Calculated properties

When an O atom (bonded to 1 In and 3 Zn; 3.26 Å from the defect) at interstitial H (charge -1; as a hydroxyl; nearest metals Zn at 2.3 Å, In at 2.4 Å, Zn at 2.4 Å, Zn at 2.5 Å and Zn at 2.8 Å) in amorphous InGaZnO₄ (a-InGaZnO₄) is calculated with DFT (r2SCAN) (remark: not checked against measurements; a learned potential made the glass; it may ionize in a larger cell; metals trap two of the electrons, and in HSE06 such forms are almost never as stable as charge +1; includes a lasting rearrangement of the glass; without the cell's charged background, about 0.2 eV higher per unit of positive charge; with the core hole its sign may differ), the initial-state O 1s core-level binding energy shift relative to the O average in the defect-free film is -0.28 eV and the initial-state O 1s core-level shift (CLS) from the same atom's binding energy in the pristine structure is 0.21 eV.